Calculated properties

We ran PBEsol on HSE06 bands + SOC on MgHfN₂ (R3̄m) and found that its spherically averaged electron mobility μn (300 K) is 274.3 cm² V⁻¹ s⁻¹, its basal-plane component of the electron mobility tensor at 300 K is 281.5 cm² V⁻¹ s⁻¹, its mobility of electrons parallel to the c axis at T = 300 K is 259.9 cm² V⁻¹ s⁻¹, its μn (∥ stress, 300 K) is 259.9 cm² V⁻¹ s⁻¹, its mean electron mobility transverse to the applied stress at 300 K is 281.5 cm² V⁻¹ s⁻¹ and its directionally averaged hole mobility at 300 K is 103.2 cm² V⁻¹ s⁻¹. We ran HSEsol on HfPtO₄ (I4₁md) and found that its atomic volume is 11.4 Å^3/atom. When Ta2Si (I4/mcm) (+1.2% uniaxial strain along [100]) is calculated with rSCAN, the calculated band gap is 0.00 eV. Experiment gives unstrained Ta2Si (I4/mcm) a band gap of 0 eV (metallic, no gap). When CdHg₂ZnTe₃S (Cm) is calculated with rev-vdW-DF2, the E_f is -0.28 eV per atom. When LiTaSe₂ (P6̄m2) is calculated with SCAN+rVV10, the atomic volume is 18.2 Å^3/atom. We ran PET-MAD-S 1.6+D3(BJ) (machine-learned potential) on MgHgS₂ (R3̄m) and found that its frequency of the lowest Γ-point optical mode (negative values denote imaginary frequencies) is 85.95 cm-1. We ran DFT-PBEsol on Cs₂AlGaF₈ (I4/mmm) and found that its bulk modulus K is 55 GPa. We ran SCAN on cubic tetranickel nitride (remark: doubtful: the cells may be in different spin or electronic states, so their differences needn't come from the stated change) and found that its net magnetization is 0.37 Bohr magnetons per atom.